Computed values

crystal & space group & case & functional & remark & result \\
\hline
CaSr$_2$Se$_3$ & No. 164 & - & MACE-MPA-0 (machine-learned potential) & - & lowest optical-branch frequency at the BZ center (negative for an imaginary mode) 74.02 cm⁻¹ \\
Pb$_4$SSe$_2$Te & No. 123 & (001)-plane biaxial strain: +1% & r2SCAN & - & lowest optical-branch frequency at the BZ center (negative for an imaginary mode) -79.80 cm⁻¹ \\
Pt$_2$Sn$_2$S$_2$Te$_5$Se & No. 8 & - & r2SCAN & doubtful: it relaxed to a cell whose proportions differ from the given one's by over 8% & lowest optical-branch frequency at the BZ center (negative for an imaginary mode) 55.50 cm⁻¹ \\
barium monosilicide & No. 63 & - & HSE06 & - & lowest optical-branch frequency at the BZ center (negative for an imaginary mode) 79.40 cm⁻¹ \\
RhCsS$_2$ & No. 166 & - & PET-MAD-S 1.6 (machine-learned potential) & - & lowest optical-branch frequency at the BZ center (negative for an imaginary mode) 65.96 cm⁻¹; average κ$_L$ at 300 K 5.832 W/(m K); lattice contribution to the thermal conductivity normal to the c axis at 300 K 7.627 W/(m K); c-axis lattice thermal conductivity at 300 K 2.241 W/(m K); mean κ$_{lat}$ of the monoisotopic crystal at T = 300 K 5.848 W/(m K) \\
In3Al2N3P2 & R3m & on the lattice of Ga3Al2N3P2 & PET-OMat-S (machine-learned potential) & - & lowest optical-branch frequency at the BZ center (negative for an imaginary mode) -35.28 cm⁻¹ \\
L10 iron platinum & No. 123 & - & r2SCAN & - & lowest optical-branch frequency at the BZ center (negative for an imaginary mode) 162.1 cm⁻¹ \\
In$_2$B$_2$P$_3$As & No. 160 & - & LDA & - & lowest optical-branch frequency at the BZ center (negative for an imaginary mode) 26.06 cm⁻¹ \\